{"formula": "TiO2(B)", "sg": "C2/m", "xc": "GGA-PBE", "shortest interatomic distance involving Ti [Å]": 1.777}
{"formula": "Ti2CaS4", "sg": "C2/m, #12", "xc": "GGA-PBEsol", "shortest interatomic distance involving Ti [Å]": 2.422}
{"formula": "ordered Hf0.5Ti0.5O2", "sg": "P2_1/c, #14", "xc": "GGA-PBEsol", "shortest interatomic distance involving Ti [Å]": 1.938}
{"formula": "ordered Zr0.5Ti0.5N", "sg": "C2/m, #12", "xc": "GGA-PBE", "shortest interatomic distance involving Ti [Å]": 2.130}
{"formula": "ordered Zr0.5Ti0.5C", "sg": "C2/m, #12", "xc": "GGA-PBEsol", "shortest interatomic distance involving Ti [Å]": 2.186}